Computed values

According to TASK, the (100) surface of Ag4Al in I4/m, No. 87 (9.5-Å-thick slab) has a calculated band gap of 0.00 eV.
According to SG4, a (001) film of AuBi (about 12 Å thick, with Ag for the outermost Au) has a calculated band gap of 0.00 eV.
According to HSE06+D3(BJ), an isolated sheet of SbSe2 in R-3m, No. 166 (1L) has a calculated band gap of 0.00 eV.
According to vdW-DF2, Y4SnSbS2 in P2/m, No. 10 has a calculated band gap of 0.00 eV.
According to HSE12s, the (11-20) surface of MgYbGa4 in P-6m2, No. 187 (6.5-Å-thick slab) has a calculated band gap of 0.00 eV.
According to DFT-HSE06, the (10-10) surface of TiNbMo4Ru2 in R-3m (5.1 Å film) has a calculated band gap of 0.00 eV.
According to DFT-HSE06, the (11-20) surface of Ta2V2CN3 in P3m1 (6.2 Å film) has a calculated band gap of 0.00 eV.
According to DFT-HSE06, the (001) surface of NaIn2I3 in Immm (21.5 Å film) has a calculated band gap of 2.17 eV.
At the HSE12s level, the (100) surface of CaCu2GeSe4 in I-42m (9.1 Å film) shows a calculated band gap of 1.88 eV.
According to HSE12s, CoCuSn4 in P4/mmm, No. 123 has a calculated band gap of 0.00 eV.
At the r2SCAN+rVV10 level, MgNi4P2 in R-3m, No. 166 shows a calculated band gap of 0.00 eV.
At the OFR2 level, HfZr2Ga2 in P4/mbm, No. 127 shows a calculated band gap of 0.00 eV.